MnGe₂O₅ (P-1) / vdW-DF2 (remark: not the ground state; doubtful: it includes the strain energy of another functional's geometry) / formation energy from the elements -1.62 eV/atom
C₁₈H₁₂N₄ (P-1) / r2SCAN+D3(BJ) / formation energy from the elements 0.06 eV/atom
Cd₄Au₃ (Immm) / DFT (PBEsol) / formation energy from the elements -0.15 eV/atom
Pt2NiIrAl6 (P3m1) / optPBE-vdW / formation energy from the elements -0.87 eV/atom